r2SCAN on HSE06 geometries gives a complex of zirconium replacing hafnium and fluorine replacing oxygen in ferroelectric orthorhombic hafnium dioxide (charge 0, spin 1/2, on the O site with 3 Hf at a mean 2.10 Å, about C1 symmetry, nucleus: O with 2 Hf at 2.01 to 2.09 Å and 1 Zr at 2.20 Å, 2.2 Å from the atom with the most spin) (remark: the electron may be partly the host's own; in a test radical the isotropic part was over 25% off the all-electron value) a ¹⁷O isotropic hyperfine coupling constant of -9.29 MHz and an axial component of the ¹⁷O hyperfine tensor, (A∥ − A$_{iso}$)/2 of -4.50 MHz.

HSE06 gives yttrium replacing germanium in α-quartz germanium oxide (charge +2, spin 3/2, about C1 symmetry, nucleus: O with 2 Ge at 1.75 Å, 5.13 Å from the atom with the most spin) (remark: a lower, rearranged state exists; a state with opposed spins is lower; the ground state is unsure) a ¹⁷O isotropic hyperfine coupling constant of -1.58 MHz, an axial component of the ¹⁷O hyperfine tensor, (A∥ − A$_{iso}$)/2 of -2.47 MHz, a ¹⁷O quadrupolar coupling constant C$_{Q}$ of -7.23 MHz, an EFG asymmetry parameter η of 0.33, a local spin population from Voronoi analysis of 0.039 electrons and a s contribution to the site's PAW-sphere spin magnetisation of 0.001 electrons.